Computed values

| Formula | Symmetry | Case | Method | Remark | Result | experiment |
|---|---|---|---|---|---|---|
| CdSnS2 | R3m | - | revTPSS | doubtful | hole effective mass m_h* harmonically averaged over directions 0.985 mₑ | - |
| HfNCl | R-3m | under +1.6% of biaxial strain in the (0001) plane (on the ordered crystal's own axes) | B3LYP+D3(BJ) | - | computed width of the largest electronic gap close to E_F 3.678 eV; computed electronic gap between occupied and empty levels 3.678 eV | unstrained HfNCl (β, R-3m): band gap 3.5 eV (indirect, approximate) |
| cerium trialuminide | - | (111) slab, approximately 10 Å thick | DFT (PBEsol) | - | lattice parameter along the a axis 6.078 Å; mean NN distance 2.886 Å; thickness between the outermost atoms 7.582 Å | - |
| IrAl3 | P63/mmc | - | DFT (PBEsol) | - | density of states within about 0.2 eV of the Fermi energy 0.240 states/eV per atom | - |
| NaLiS2(010) surface | C2/m | film thickness 9.2 Å | DFT-LDA | - | IP 4.9 eV | - |
| PtNiGe2(100) surface | Pmn2_1 | film thickness 5.5 Å | DFT (PBE) | - | Fermi-level density of states 0.657 states/eV per atom | - |
| CoBi | P6_3/mmc | neutral V(Bi), 32 atoms/cell | r2SCAN meta-GGA | - | average outward displacement of the defect's nearest neighbors 0.049 Å; largest atomic shift in the host crystal 0.098 Å | - |
| HfTi2VO8 | Cmmm | neutral v(O) (next to 1 Hf, 1 Ti and 1 V), 24 atoms/cell | DFT-LDA | - | average outward displacement of the defect's nearest neighbors 0.286 Å; largest atomic shift in the host crystal 0.349 Å | - |
| nickel monosilicide(010) surface | Pmmn | film thickness 4.9 Å | DFT (PBEsol) | - | vacuum work function 4.7 eV | NiSi (Pnma): work function 4.84 eV |
| Nb2Mo2S5Se3 | P3m1 | Sb(Se) (site 3 of 3), 16.7% Sb substitution | PBE+D3(BJ) | - | lattice parameter along the a axis 3.243 Å; c-axis lattice parameter 24.91 Å; average bond length at the dopant site (3 nearest neighbors) 2.995 Å; atomic volume change ΔΩ/Ω_0 0.406 % | - |
| CaMg2Sb2 | P-3m1 | (0001) surface, 22.7 Å film | HSE06@PBE | - | computed E_g^dir 2.257 eV | - |
| YScInN3 | Imm2 | Ti(In), 1 out of 9 | DFT (PBEsol) | doubtful: it includes the strain energy of another functional's geometry | substitutional energy -3.4 eV | - |
| MgZn4S3O2 | Imm2 | - | MACE-MPA-0 (machine-learned potential) | - | isotropic aggregate V_S 2.838 km/s; elastic-constant Debye temperature T_D 368.7 K | - |
| NaLuO2 | I41/amd | (001) surface, 7.5 Å film | HSE06 hybrid DFT | - | IP 5.4 eV | - |
| BiSb3S3Te3 | Cm | - | PBE+D3(BJ) | - | heat of formation -0.2 eV atom⁻¹ | - |
| cubic aluminum monophosphide | - | As(P), 1 out of 16 | DFT (PBEsol) | - | substitutional energy 0.3 eV | - |